First-principles data

According to ωB97X-D3(BJ), gaseous RhF⁻ (quartet, anion of: rhodium monofluoride) (remark: a ground state's spin is unsure) has a zero-point vibrational energy of 0.024 eV and a harmonic wavenumber (ωe) of 385 cm-1.
At the PBE0-D3(BJ)//ωB97X-D3(BJ) level, the gas-phase dissociative ionization e⁻ + Hf(NHMe)(OMe)3 → Hf(NHMe)(OMe)2⁺ + OCH3 + 2 e⁻ (remark: not checked against measurements) shows a reaction threshold energy from thermochemistry at 0 K of 10.65 eV.
According to PBEsol, interstitial H at the asymmetric 52.2° grain boundary (3 -4 0)/(2 -11 10) (Σ75) in fcc Cu (site ranked 18 of 151 from the most stable by a learned potential, 1.04 solute atoms per nm²) (remark: not checked against measurements; may depend on the cell's size) has a segregation energy vs. lowest-energy bulk site in Cu (E_seg < 0: bound) of -0.12 eV.
At the r2SCAN-D4/SMD//B3LYP-D4 level, the aqueous cleavage of the Si-O bond of SiF3-OSi(CH3)3 (a cluster model of a silylated oxide or low-k film) by F⁻ (3 further explicit waters, etchant at 1 mol/L, associative path) (remark: this method missed its lab check) shows a ΔGPC relative to isolated reactants (T = 25 °C) of -10.8 kJ/mol.
At the r2SCAN level, an O atom (bonded to 1 In, 1 Ga and 2 Zn; 3.14 Å from the defect) at an O vacancy holding one H (charge -1; as H on metal; the missing O was bonded to 2 In and 1 Zn; nearest metals Zn at 1.7 Å, In at 1.7 Å, In at 2.3 Å, Zn at 3.2 Å and In at 3.3 Å) in amorphous InGaZnO₄ with a low mass density of 5.53 g cm⁻³ (remark: such values missed their lab check; a learned potential made the glass; metals trap two of the electrons, and in HSE06 such forms are almost never as stable as charge +1; the sign means little, as η is near 1) shows a ¹⁷O QCC (C_Q) of 4.16 MHz and a quadrupolar asymmetry parameter ηQ of 0.91.
At the PBE0-D3(BJ) level, the gas-phase reaction CH3CHCH2 → CH2CH + CH3 (remark: not checked against measurements) shows a ΔrH(298 K) of 417.9 kJ/mol and a reaction entropy at 298 K and 1 bar of 164 J/(mol K).
According to HSE06 (relaxed in HSE06), one added water molecule (whole or as two hydroxyls) in amorphous In-Ga-Zn oxide (In:Ga:Zn = 2:1:2) (mean over sites beside voids) (remark: a learned potential made the glass; not checked against measurements, and a related check on crystals missed) has an E(2 OH) − E(intact molecule) of -0.20 eV.
According to r2SCAN+rVV10, AlMe2Cl adsorbed on fluorinated α-Al2O3(0001), with 5.1 terminal F and 5.1 bridging F per nm² (coverage 0.73 per nm², intact) (remark: not checked against measurements; counts from the monomer, though the vapour can be largely dimers) has an adsorption energy (negative if bound) of -1.77 eV.
According to HSE06 on r2SCAN geometries, an O atom (bonded to 2 In and 2 Zn; 3.00 Å from the defect) at an O vacancy (charge +2; the missing O was bonded to 2 In and 2 Zn; nearest metals Zn at 2.1 Å, In at 2.1 Å, In at 2.5 Å, Zn at 2.7 Å and Zn at 3.3 Å) in amorphous In-Ga-Zn oxide (In:Ga:Zn = 1:1:2) (remark: such values missed their lab check; a learned potential made the glass) has a ¹⁷O QCC (C_Q) of -1.84 MHz.
According to a collision-limit estimate on PBE0-D3(BJ), the gas-phase reaction Ru(C5Me5)2 → Ru(C5Me5) + C5Me5 (remark: not checked against measurements) has a common logarithm of an upper bound on the high-pressure-limit rate constant in s⁻¹ at 200 °C of -39.5, a common logarithm of an upper bound on the high-pressure-limit rate constant in s⁻¹ at 300 °C of -28.4 and a common logarithm of an upper bound on the high-pressure-limit rate constant in s⁻¹ at 400 °C of -20.7.
According to r2SCAN, LaPdSn2 in Cmcm (r2SCAN structure, axes a < c < b) has a G/A (ballistic) across (001) of 0.456 ×10¹⁵ S/m², a G/A (ballistic) across (100) of 0.422 ×10¹⁵ S/m², a G/A (ballistic) across (010) of 0.275 ×10¹⁵ S/m², a G/A (ballistic) across (110) of 0.418 ×10¹⁵ S/m², a G/A (ballistic) across (101) of 0.428 ×10¹⁵ S/m² and a G/A (ballistic) across (011) of 0.449 ×10¹⁵ S/m².
At the B2GP-PLYP-D3(BJ)//ωB97X-D3(BJ) level, the gas-phase dissociation HfBr(NMe2)2 → Hf(NMe2)2 + Br (remark: not checked against measurements) shows a 0 K bond dissociation energy of 4.58 eV.
At the harmonic transition-state theory on optB88-vdW//rev-vdW-DF2 level, Ti(NH)Br₃* → Ti(HBr)NBr₂* on N/Ti-terminated TiN(100) (remark: the same calculation in rev-vdW-DF2 missed its lab check on barriers; a bond is so stretched that an adsorbate may be little more than its pieces) shows a log10(k_−1/s⁻¹), reverse step, T = 300 °C of 11.0.
According to ωB97M-V/SMD//B3LYP-D4, the aqueous cleavage of the Si-O bond of Si(OH)3-OSiH3 (a cluster model of SiO2) by OH⁻ (1 further explicit water, etchant at 1 mol/L, associative path) (remark: this method missed its lab check; the change with temperature is unreliable; with so few waters the separated reactants lie too high, so the etchant seems too reactive) has a ΔG‡(80 °C, largest rise from reactants or any earlier minimum) of 49.8 kJ/mol and a log10(k_Eyring/s⁻¹) per bond at 80 °C with 1 mol/L etchant of 5.5.
According to HSE06-D3(BJ) on r2SCAN+rVV10 geometries, a parallel bilayer of trigonal prismatic WSe₂ with metal over metal and anion over anion (at -1% biaxial strain, sites lettered from the bottom, anions in capitals) (remark: not checked against measurements; sensitive to the layer spacing, which this method didn't relax) has a total energy referenced to the AbA BcB-stacked structure of 134.73 meV per unit cell.
At the HSE06-D3(BJ)//r2SCAN+rVV10 level, the reaction Sc* + 3 F* → Sc vacancy + ScF3(g) at a top Sc atom (originally bonded to 5 F) on ScF₃(100) slab at its fivefold-coordinated site (1.62 nm² cell) (remark: not checked against measurements; the vacancy's form may be peculiar to r2SCAN+rVV10) shows a desorption energy of the etching product of 5.84 eV.
At the transition-state theory on optB88-vdW//r2SCAN+rVV10 level, isopropoxodimethylaluminium adsorbed on a full inhibitor layer of (dimethylamino)trimethylsilane (bound by SiMe3(NMe2) → SiC5H14N* + ½ H2; 1.9 per nm²), less one molecule per cell, on bare (0001) face of ruthenium (1.57 nm² cell) (remark: not checked against measurements; with estimated vibrations) shows an Arrhenius Ea for molecular desorption at 250 °C of 2.06 eV, a log10 of the first-order rate constant for molecular desorption in s⁻¹ at 150 °C of -4.9, a log10 of the first-order rate constant for molecular desorption in s⁻¹ at 250 °C of -0.2 and a log10 of the first-order rate constant for molecular desorption in s⁻¹ at 350 °C of 3.0.
At the LAK on r2SCAN geometries level, an O atom (bonded to 2 In and 2 Zn; 3.03 Å from the defect) at an O vacancy (charge 0; the missing O was bonded to 4 In; nearest metals In at 1.8 Å, In at 2.0 Å, In at 2.8 Å, In at 2.8 Å and In at 3.7 Å) in amorphous In-Zn oxide (In:Zn = 5:1) (remark: such values missed their lab check; a learned potential made the glass; the structure isn't a minimum in HSE06; it may ionize in a larger cell; includes a lasting rearrangement of the glass) shows a ¹⁷O QCC (C_Q) of -1.58 MHz.
At the HSE06 ΔSCF on r2SCAN+rVV10 geometries level, an N atom (in C16H36MgN4; bonded to 2 C and Mg; one of 2 alike) of reacted bis(N,N'-diisopropylacetamidinato)magnesium (turned into C16H36MgN4 (with H2 from the slab, on O)) on α-cristobalite SiO₂(101) slab with single (Q3) silanols at a coverage of 4.9 nm⁻² (coverage 0.61 per nm²) (remark: not checked against measurements; other products may be lower) shows a core-level N 1s binding-energy shift (relative to N bonded to 2 C and Mg in gaseous Mg(iPr-amd)2) of 1.55 eV.
At the r2SCAN+rVV10 level, the reaction [CH3S]* + HfCp(NMe2)3 → NMe2* + [CH3S]Hf(C5H5)(NMe2)2 (HfCp(NMe2)3 = (cyclopentadienyl)tris(dimethylamido)hafnium) at a full inhibitor layer of methanethiol (bound by MeSH + OH* → CH3S* + H2O; 3.3 per nm²) on non-crystalline HfO₂ with 6.7 surface OH groups per square nanometer (1.19 nm² cell) (remark: not checked against measurements; one patch of a glass that a learned potential made) shows a reaction energy from the separated reactants to the adsorbed products of -0.91 eV and a reaction energy to the fully separated products, referenced to the separated reactants of -0.11 eV.
At the RPBE level, Al on the Si site at the coincidence interface between tetragonal WSi₂(110) and Ti-terminated TiN(111) (one solute atom per 0.71 nm², matched at 4:9 surface cells, rotated by 0.2°, TiN strained by 1.2% and 0.4%) (remark: the same calculation in r2SCAN missed its lab check; an idealized interface, with no sites tried inside the TiN; the conductor would break within itself first) shows an effect of solute on work of separation, per solute atom, Rice-Wang (positive = cohesion-enhancing, negative = embrittling), WSi₂-side fracture surface carrying the solute of -0.22 eV.
According to rev-vdW-DF2//r2SCAN+rVV10, trichloro(cyclopentadienyl)hafnium adsorbed on hydroxylated m-ZrO₂(-111), bridging OH coverage 4.5 nm⁻² (1.33 nm² cell) (remark: not checked against measurements; includes a rearrangement of the surface) has an energy change on adsorption of the intact molecule (negative if bound) of -2.46 eV.
At the harmonic transition-state theory on optB88-vdW//rev-vdW-DF2 level, the elementary step CH₂CO* → CH₂C* + O* on the Si-terminated (011) surface of IrSi (axes b < a < c) (remark: the same calculation in rev-vdW-DF2 missed its lab check on barriers) shows a log10(k1/s⁻¹), forward step, T = 200 °C of -2.1, a log10(k1/s⁻¹), forward step, T = 300 °C of 0.6, a log10(k1/s⁻¹), forward step, T = 400 °C of 2.5, a log₁₀(k_−1/s⁻¹), reverse step, per site with θ = 1 for each reacting adsorbate, T = 300 °C of 6.3 and a log₁₀ of the surface reaction probability per collision from the gas phase at 300 °C of -1.6.
According to HSE06 on r2SCAN geometries, a Ga atom (neighbours O at 1.89, 1.89 and 1.91 Å; nearest metal Ga at 2.78 Å; 1.73 Å from the defect) with the most spin in its sphere at an O vacancy (charge +1; the missing O was bonded to 2 Ga and 1 Zn; nearest metals Zn at 1.6 Å, Ga at 1.7 Å, Ga at 2.7 Å, Ga at 3.2 Å and Ga at 3.5 Å) in amorphous Ga-Zn-O with Ga:Zn = 2:1 (remark: not checked against measurements; a learned potential made the glass; this method's Ga and In couplings were 30 to 70% too small in two measured radicals; the isotropic part lacks core polarization; this form is never the stable one in HSE06) has a ⁶⁹Ga Fermi-contact hyperfine constant of 2386 MHz, a smallest-magnitude principal value of the ⁶⁹Ga hyperfine tensor of 2305 MHz, an intermediate-magnitude principal component of the gallium-69 hyperfine interaction of 2308 MHz and a largest-magnitude principal component of the gallium-69 hyperfine interaction of 2546 MHz.